First-principles data

| formula | case | functional | remark | mean energy of formation per adspecies at a surface density of 4.8 nm⁻², relative to CH4(g), NH3(g) and H2(g) [eV] | mean energy of formation per adspecies at a surface density of 5.4 nm⁻², relative to CH4(g), NH3(g) and H2(g) [eV] |
|---|---|---|---|---|---|
| (CH3)3CN/Mo(321) | 1.67 nm² of surface per periodic cell | RPBE//rev-vdW-DF2 | not checked against measurements; a forced packing, past saturation | 4.03 | 4.62 |